Calculated properties

Within B3LYP-D4/C-PCM with 12 explicit outer waters, the [Pt(C<sub>3</sub>H<sub>3</sub>O<sub>4</sub>)(H<sub>2</sub>O)<sub>3</sub>]⁺ cation in water (square planar, singlet, ligand bound by 1 carboxyl O, protonated at carboxyl O; ligand, in any protonation state: malonate) is found to have a mean coordination bond length ⟨Pt–O(carboxyl)⟩ of 2.014 Å, an average platinum–water bond length of 2.046 Å, a count of donated hydrogen bonds to outer-sphere water of 6 and a number of solute–outer water hydrogen bonds with the solute as acceptor of 3.